DFT results

DFT-PBEsol gives Cd substituting for B in BN (F-43m) (1 in 27) a ΔE_sub of 12.27 eV.

MACE-MPA-0 (machine-learned potential) gives Ge_Sb in double perovskite Ba2ScSbO6 (1 in 4) a ΔE_sub of 1.01 eV.

DFT-HSE06 gives Co_Ag in tetragonal AgZn2GaO4 (I-42m) (1 in 4) (remark: doubtful: it includes the strain energy of another functional's geometry) a ΔE_sub of -1.33 eV.

PET-MAD-S 1.6 (machine-learned potential) gives Ti_Ba in NiAs-type BaO (1 in 18) a ΔE_sub of 1.43 eV.

N12 predicts that Bi_Ca in tetragonal Sr3CaF8 (I4/mmm) (1 in 4) (remark: doubtful: it includes the strain energy of another functional's geometry) has a ΔE_sub of 7.45 eV.

DFT-r2SCAN gives Zn_Ag in monoclinic La4Au3Ag (Pm) (1 in 4) a ΔE_sub of 0.05 eV.

DFT-PBEsol gives I_S (site 4 of 4) in rhombohedral Cd5ZnS6 (R3) (1 in 12) a ΔE_sub of 1.35 eV.

DFT-HSE06 gives Zn_Mo (site 2 of 2) in beta-MgMoO4 (1 in 4) a ΔE_sub of 10.71 eV.

DFT-r2SCAN gives Ga substituting for Ge in GeSi5 (Pmn21) (1 in 4) a ΔE_sub of 0.63 eV.

DFT-r2SCAN gives W_Sn in trigonal SnPtSe4 (P-3m1) (1 in 4) (remark: doubtful: it includes the strain energy of another functional's geometry) a ΔE_sub of 0.87 eV.

DFT-PBEsol gives La substituting for Ra in RaAs3 (C2/m) (1 in 8) (remark: doubtful: the cell isn't fully relaxed) a ΔE_sub of -0.31 eV.

DFT-HSE06 gives F substituting for O (next to 1 Ir) in Ba2IrO4 (I4/mmm) (1 in 20) a ΔE_sub of -2.13 eV.